[vdW-DF-cx] Co2ZnSi (Fm-3m, No. 225): V/N = 11.0 Å³/atom
[DFT (r2SCAN)] Ag2ZnSiS4 (Pmn2_1, No. 31): V/N = 20.8 Å³/atom
[DFT-PBEsol] Ga5AlPNAs4 (Cm, No. 8): V/N = 20.1 Å³/atom
[hybrid DFT (HSE06)] La3Pd2Pt2Ga4 (Immm, No. 71): V/N = 21.4 Å³/atom